Calculated properties

Na-Bi compound NaBi [P4/mmm] / DFT-r2SCAN / density of states within about 0.4 eV of the Fermi energy 0.342 states/eV per atom
W-Mo compound WMo2 [I4/mmm], (110) facet, 4.4 Å thick film / optB88-vdW / electron work function 4.80 eV
MgZnO2 [Pmc21] / DFT-PBE / lattice parameter a 3.305 Å / unit-cell parameter b 5.677 Å / lattice parameter c 5.233 Å
magnesium metagermanate ilmenite(0001) surface, 18.3 Å thick film / DFT-r2SCAN / VBM depth below vacuum 6.13 eV
PbGe3Te4 [Cm], Pb(Te)[0] (site 2 of 3), 24-atom simulation cell, with respect to the elemental phases / SCAN (remark: doubtful: it includes the strain energy of another functional's geometry) / formation energy E_f 1.43 eV
ZrNI [R-3m], neutral Zr vacancy, 24-atom cell / r²SCAN+D3(BJ) (remark: doubtful) / total magnetic moment per cell 1.909 μ_B / highest spin magnetic moment among all atomic sites 0.504 μ_B
AgCl, (001) film, about 11 Å thick, with Li for the outermost Ag / revPBE / VBM depth below vacuum 5.39 eV
Ca6N2SbAs [Fm-3m] / DFT-PBEsol / volume per atom 21.6 Å³ per atom
B1 yttrium monoselenide, P(Se), 6.25% P substitution / DFT-r2SCAN / density of states within about 0.4 eV of the Fermi energy 0.486 states/eV per atom
CoPtNi [I4mm] / EAM (force field) / lowest zone-center optical phonon frequency (negative if imaginary) 127.2 cm-1
TiSi [Cmmm], (100) surface, 5.4 Å film / DFT-r2SCAN / density of states within about 0.2 eV of the Fermi energy 0.747 states/eV per atom
Ge2SiC(11-20) surface [P3m1], 3.5 Å thick film / DFT-PBEsol / calculated E_gap 0.42 eV